Ga dangling bond (backed by three N) with added SH near the interface of HfO2 on GaN(0001), depth 0.7 Å in the GaN, Ga-polar (0001) face against HfO2, interface 1; DFT (r2SCAN) (remark: one site in one model; shallow levels aren't counted; a lower structure may be missing; the passivant also bonds to other atoms; its depth differs with its charge); stable charge state across the GaN band gap: 0.00 e